First-principles data

compound  space group  method  effective density of states in the valence band at room temperature [cm⁻³]  VB1–VB2 splitting in the spin channel of the VBM [eV]  E_VBM − E_VBM(opposite spin) [eV]
Cl9 Li2 Np1 Rb3  #164  r2SCAN+rVV10  2.5e+20  0.00  0.17
Fe2 O12 S3  #148  r2SCAN+U  1.1e+21  0.00  0.06
Pu2I2Cl3  C2/m  r2SCAN+rVV10  1.4e+21  0.00  2.06
Cl1 I1 O1 U1  #160  r2SCAN+rVV10  1.5e+20  0.03  0.47